[DFT (PBE)] FeNiB2 in Pmn21, (100) surface, 6.1 Å film (remark: doubtful): mean nearest-neighbour distance = 1.930 angstrom, extent of the slab's atomic coordinates along the surface normal = 4.659 angstrom, smallest interatomic separation = 1.787 angstrom
[DFT (PBE)] Al2InScO6 in R3: compression modulus = 174 GPa
[revPBE] Al4CuRh in I422: N(E) within ~0.2 eV of E_F = 0.377 states/eV per atom
[r2SCAN+D3(BJ)] 1T-TiSe2 in P-3m1, Sb substituting for Se, 1 in 18: N(E) within ~0.4 eV of E_F = 0.321 states/eV per atom
[PET-MAD-S 1.6 (machine-learned potential)] LiNa2 in P-3m1: average volume per atom = 32.6 A^3/atom
[DFT (PBE)] TiGeCSi in P3m1 (remark: doubtful: it includes the strain energy of another functional's geometry): formation enthalpy = -0.01 eV atom⁻¹
[DFT (PBE)] Hg3Ru9B2C in P-3m1: average volume per atom = 14.1 A^3/atom
[r2SCAN+rVV10] Janus SnSSe in P3m1, sheet, 5L: hole conductivity effective mass (directional harmonic mean) = 0.421 mₑ
[DFT (PBE)] Mg2TeSe in P-4m2, substitutional bromine impurity at the tellurium site, 1 out of 8: substitution energy E_sub = 0.61 eV
[DFT (PBEsol)] In, (001) film, about 7 Å thick: N(E) within ~0.2 eV of E_F = 0.556 states/eV per atom
[DFT (PBE)] Ge7Si in C2/m, (110) face, 13.0-Å-thick slab passivated with hydrogen: conduction band minimum below the vacuum level = 3.60 eV
[r2SCAN meta-GGA] InGa2AlP4 in Cm, (010) surface, 9.8 Å film: valence band maximum below the vacuum level = 5.67 eV